Calculations on the Zn_Ga–Ga_As pair in zinc-blende GaAs (charge 0, spin 1/2, about Cs symmetry, nucleus: As with 4 Ga at 2.46 to 2.48 Å, 3.77 Å from the atom with the most spin, mean of 2 alike) with HSE (remark: probably depends on the cell's size; the isotropic part lacks core polarization; in a test radical the isotropic part was over 25% off the all-electron value) yield a principal ⁷⁵As hyperfine value (smallest in size) of 7.07 MHz, a principal ⁷⁵As hyperfine value (middle in size) of 9.26 MHz and a principal ⁷⁵As hyperfine value (largest in size) of 43.6 MHz.